Simulation summary

* wurtzite InN [P63mc], Ti on In's site, with chemical potentials relative to the elements of -3.77 eV for Ti and 0 eV for In: r²SCAN with HSE06 band edges (remark: an unsure finite-size correction; not checked against measurements) formation energy in the +1 charge state with the Fermi level at the valence band maximum -1.17 eV, formation energy for EF in the middle of the band gap -0.83 eV
* the gas-phase dissociative electron attachment e⁻ + InHI → InI + H⁻: r²SCAN-D4//ωB97X-D3(BJ) (remark: not checked against measurements) 0 K thermochemical limit for the reaction 0.32 eV
* the gas-phase reaction PH2(OiPr) → PH3 + Me2CO: transition-state theory on CCSD(T)//PBE0-D3(BJ) (remark: not checked against measurements) decadic logarithm of k∞ in s⁻¹ at a temperature of 200 °C -21.6, decadic logarithm of k∞ in s⁻¹ at a temperature of 300 °C -15.5, decadic logarithm of k∞ in s⁻¹ at a temperature of 400 °C -11.2
* zirconium-doped wurtzite AlN (6.25% of the cation sites) with 2.08% compensating cation vacancies, (0001) film at -1% biaxial strain, one quasi-random Al44Zr3N48 cell, single domain: DFT (r2SCAN) (remark: the same calculation in r2SCAN+rVV10 missed its lab check) d33,f (clamped film, out-of-plane) 5.90 pm/V